{"formula": "Ba2SiGe3", "sg": "Imm2", "xc": "SOGGA", "remark": "doubtful: the cell and its end members may not have kept one structure", "energy of mixing ΔE_mix (reference states: BaSi2 and BaGe2, both in space group P6/mmm) [meV per atom]": 11.06}